Calculated properties

Formula  Symmetry  Case  Functional  Remark  Result
HCl-mediated Ge–O bond cleavage in Ge(GeH3)(OH)2–OGeH3 in water, a cluster model of germanium's native oxide  -  associative route in 1 M pre-associated etchant with 3 extra explicit solvent waters  PBE0-D3(BJ)/SMD//B3LYP-D4  this method missed its lab check  Gibbs energy change ΔG for forming the prereaction complex from the separated reactants at 25 °C 2.3 kJ mol⁻¹; free energy of TS1 (Ge–Cl formation with H transfer) relative to the isolated reactants at 25 °C 19.7 kJ mol⁻¹; free energy of the adduct intermediate relative to the isolated reactants at 25 °C 15.6 kJ mol⁻¹; ΔG of TS2 vs. separated reactants (Ge–O cleavage, 25 °C) 21.4 kJ mol⁻¹; product-complex free energy at 25 °C, referenced to the free reactants 8.0 kJ mol⁻¹
the reaction Ni(CH2CHCH2)2* → Ni(CH2CHCH2)(CH2CHCH)* + H* on Al-terminated NiAl(100)  -  -  RPBE//rev-vdW-DF2  this method puts whole depositions too far uphill  reaction energy at infinite separation of the adsorbed species -0.73 eV
amorphous In-Ga-O with In:Ga = 1:1  -  O atom (of those within 4 Å) whose 1s level changes most at an O vacancy (charge 0)  LAK with a full core hole on r2SCAN geometries  such values missed their lab check; a learned potential made the glass; some sites may ionize in a larger cell; some sites aren't minima in HSE06; some sites include a lasting rearrangement of the glass  ⟨ΔE_centroid⟩ (O K-edge XAS, same atom with defect minus without, mean over the 3 sites bonded to 2 In and 2 Ga) -0.36 eV; centroid shift of the O K-edge X-ray absorption, same atom with versus without the defect, mean over 3 sites bonded to 3 In 0.17 eV; ⟨ΔE_centroid⟩ (O K-edge XAS, same atom with defect minus without, mean over the 3 sites bonded to 3 In and 1 Ga) -0.16 eV; ⟨ΔE_centroid⟩ (O K-edge XAS, same atom with defect minus without, mean over the 5 sites bonded to 1 In and 2 Ga) 0.06 eV
amorphous Ga-Zn-O with Ga:Zn = 1:2  -  Zn atom (bonded to 5 O; 2.62 Å from the defect) at an O vacancy (charge +2; the missing O was bonded to 4 Zn; nearest metals Zn at 2.2 Å, Zn at 2.6 Å, Zn at 2.8 Å, Ga at 3.1 Å and Zn at 3.3 Å)  HSE06 on r2SCAN geometries  such values missed their lab check; a learned potential made the glass; includes a lasting rearrangement of the glass  nuclear quadrupole coupling constant C_Q of ⁶⁷Zn 22.0 MHz
a-InGaZnO (In:Ga:Zn = 1:1:2)  -  O atom (bonded to 1 In and 2 Zn; 2.78 Å from the defect) at an O vacancy holding one H (charge -1; as H on metal; the missing O was bonded to 2 Ga and 1 Zn; nearest metals Ga at 1.5 Å, Ga at 1.7 Å, Zn at 2.1 Å, Zn at 3.2 Å and Zn at 3.4 Å)  r2SCAN meta-GGA  such values missed their lab check; a learned potential made the glass; metals trap two of the electrons, and in HSE06 such forms are almost never as stable as charge +1  oxygen-17 quadrupolar coupling C_Q 3.86 MHz; asymmetry ηQ of the quadrupole coupling tensor 0.49
titanium monosilicide (TiSi)  Pnma, #62  V_Si–I complex, I coordinated by 7 Ti and 3 Si, vacancy formation energy included, I from HI releasing H2, removed Si referenced to elemental Si  PBEsol on rescaled r2SCAN geometries  not checked against measurements  dissolution energy neglecting zero-point vibrations 3.97 eV; energy of solution corrected for zero-point vibrations using r2SCAN frequencies 3.99 eV
a-InGaZnO (In:Ga:Zn = 1:4:1)  -  O atom (neighbours Ga at 1.81 Å (which has 4 O), Ga at 1.92 Å (6 O), Ga at 1.94 Å (5 O)), sample 4, generated by quenching, no defect introduced, smeared by 1 eV, energy axis anchored to the peak position measured for ZnO  r2SCAN with half a core hole  such values missed their lab check; a learned potential made the glass  rising-edge energy at 0.25 Mb in the O K-edge absorption spectrum 533.18 eV; E_centroid (O K-edge XAS, 528–548 eV) 539.47 eV; 1st peak energy in O K-XANES (of 3 peaks) 535.2 eV; position of the 2nd of 3 oxygen K-edge absorption peaks 537.6 eV; O K-edge XANES peak position (peak 3 of 3) 541.7 eV
nitrogen on the oxygen site near the interface of a-HfO2 on a-In3GaZn2O8  -  a-In3GaZn2O8 side, 0.5 Å from interface 1, local coordination 1 Ga + 1 Hf + 1 Zn  HSE06 hybrid DFT  one site in one model  total spin magnetic moment (q = 0) 1 Bohr magnetons; nearest-neighbour distance of the N atom (N–Ga), q = 0 1.865 angstrom; IAO atomic charge of N for the defect in charge state 0 -0.86 e; maximum on-site spin moment from Hirshfeld partitioning, on N, charge state 0 0.77 Bohr magnetons